Computed values

Formula  Space group  Case  Theory  Density of states within about 0.2 eV of the Fermi level [states/eV per atom]
TiNbCN  R3m  (11-20) surface, 7.7 Å film  DFT (PBE)  0.478